Simulation summary

GaAlS3 in Cmc21 / HSE06 / electronic permittivity: 5.42 / refractive index: 2.33 / birefringence: 0.335 / reflectance below the gap: 0.159 / electronic polarisability: 13.9 Å³ per formula unit